Computed values

[r²SCAN+rVV10//rev-vdW-DF2] Al(N(CH₃)₂)F* → AlF* + N(CH₃)₂* on the Al/Ir-terminated IrAl(110) surface (remark: the same calculation in rev-vdW-DF2 missed its lab check): E_TS − E_IS, with the adsorbed reactant as initial state = 0.71 eV